DFT results

[RPBE//rev-vdW-DF2] Al(C2H5)3 surface species on the mixed Al–Sc termination of Al3Sc(111) with cyclopentadienyl (Cp) preadsorbed at an areal density of 2.5 nm⁻², 2.03 nm² cell (remark: the same calculation in rev-vdW-DF2 missed its lab check on clean surfaces; the surface itself rearranges; the clean surface's cell may differ in width): coverage-induced change in adsorption energy from the clean surface (positive if weaker) = 0.76 eV
[a collision-limit estimate on ωB97M-V//PBE0-D3(BJ)] the gas-phase reaction InMe2(SiH3) → InMe2 + SiH3 (remark: not checked against measurements): log10 of the upper limit to the high-pressure-limit rate constant (s⁻¹) at 200 °C = -11.3, log10 of the upper limit to the high-pressure-limit rate constant (s⁻¹) at 300 °C = -6.2, log10 of the upper limit to the high-pressure-limit rate constant (s⁻¹) at 400 °C = -2.6
[DFT (r2SCAN)] a-InGaZnO (In:Ga:Zn = 3:2:1), Ga atom (bonded to 5 O at 1.84 to 2.19 Å), defect-free, quenched sample 6 (remark: such values missed their lab check; a learned potential made the glass): nuclear quadrupole coupling constant C_Q of ⁷¹Ga = -24.1 MHz, electric field gradient asymmetry parameter = 0.79
[DFT (r2SCAN)] Cu [Fm-3m, No. 225], Co_Cu-H_i pair, 108-site supercell, 3.15 Å apart, sharing 3 host neighbours, H beside 6 Cu (remark: not checked against measurements; a lower filling of the d orbitals may be missing): binding energy (positive for attraction) = -0.023 eV
[hybrid DFT (HSE06)] h-BN, V_{B}–C_{B} complex, at the measured lattice, charge 0, spin 1, about Cs symmetry, nucleus: B with 3 N at 1.40 to 1.46 Å, 1.4 Å from the atom with the most spin (remark: not fully relaxed; in a test radical the isotropic part was over 25% off the all-electron value): smallest-magnitude principal value of the ¹¹B hyperfine tensor = 2.50 MHz, middle ¹¹B hyperfine tensor eigenvalue (ordered by magnitude) = -6.53 MHz, ¹¹B hyperfine tensor eigenvalue of largest magnitude = -9.11 MHz, core-polarization contribution to the ¹¹B isotropic hyperfine coupling constant = 0.65 MHz
[DD-PBE0 + transition-state theory with r2SCAN prefactors] H_i in a-In-Ga-Zn-O (In:Ga:Zn = 4:1:1), 174-atom sample no. 1 (remark: a learned potential made the glass; the activation energy is too high, to judge by measurements): log10 of the diffusion pre-exponential factor D0 in cm²/s, charge state +1, 100 to 400 °C = -0.9
[DFT (r2SCAN)] polar orthorhombic (Pca2_1) HfO2, Mg on 3.12% of cation sites, compensating O vacancies on 1.56% of O sites, uncompensated O vacancies on 3.12% of O sites, stress-free, one quasi-random Hf31MgO61 cell, single domain, axis 1 the long one and 3 along the polarization as counted from fluorite (remark: not checked against measurements): piezoelectric charge constant d33 = -2.1 pm/V, piezoelectric charge constant d31 = -3.3 pm/V, piezoelectric charge constant d32 = -1.6 pm/V, piezoelectric charge constant d15 = -3.5 pm/V, piezoelectric charge constant d24 = 6.5 pm/V, d33,f (clamped film, along c) = -3.56 pm/V
[RPBE//rev-vdW-DF2] the reaction MoO2Br2* → MoO2Br* + Br* on Mo(110) precovered with 3.6 C2H5 per nm², 1.12 nm² cell (remark: the saddle has no imaginary mode on a rigid slab; the layer rearranges into a higher form than its reference, and a lower one may exist): apparent activation barrier, referenced to the gas-phase reactant = -2.05 eV, coverage-induced shift of the transition-state energy from its clean-surface value, both relative to the gas phase = 1.02 eV
[DFT (r2SCAN)] hexagonal La2O3 [P-3m1, No. 164], Cu_{La} defect, net spin 1 μB at charge +1 and 0 μB at charge 0 (remark: it has rearranged away from the named sites; the same atoms are lower as another defect; the host also self-traps holes; from an extrapolated curve; such barriers missed their lab check, and real ones can be far lower): classical hole capture barrier at charge 0 from the configuration coordinate diagram = 0.09 eV, Eb (Marcus), hole capture, q = 0 = 0.11 eV
[DD-RSH-CAM] MgZnSe2 [P-4m2], Pt on Zn's site, an ordered alloy: ZPL for capture of a valence-band hole (initial charge state -1) = 2.25 eV, Franck–Condon shift for hole capture at charge -1 = 0.96 eV, avg. phonon energy (h⁺ capture at q = -1) = 17 meV, lower bound on the Huang–Rhys factor S for hole capture in charge state -1 = 57.0, classical hole capture barrier from the configuration coordinate diagram (initial charge -1) = 0.43 eV, peak emission energy Eem for hole capture at charge -1 (if radiative) = 1.29 eV
[r2SCAN-D4/SMD//B3LYP-D4] the aqueous cleavage of the Al-N bond of Al(NH2)2(NH3)-NHAl(NH2)2(NH3) (a cluster model of AlN) by OH⁻, 3 further explicit waters, etchant at 1 mol/L, hydrolysis (remark: this method missed its lab check; a structure keeps a stray imaginary mode; the metal has fewer neighbors than in many solids, so may react far more easily than its film; the metal may hold too few waters; ωB97M-V's barriers on metals are below measured ones; forms with a further bridge, which can be much lower, were left out): Gibbs free energy barrier at 25 °C (largest rise from the reactants or any preceding minimum) = 33.3 kJ/mol, log10 of the reaction rate per bond in 1/s from the Eyring equation at 25 °C with 1 M etchant = 7.0
[RPBE//rev-vdW-DF2] CH3OH on CO-precovered Ir(211) (9.1 CO/nm²), 1.09 nm² cell (remark: the same calculation in rev-vdW-DF2 missed its lab check on clean surfaces): binding energy to the surface (negative if bound) = 0.52 eV, coverage-induced change in adsorption energy from the clean surface (positive if weaker) = 0.79 eV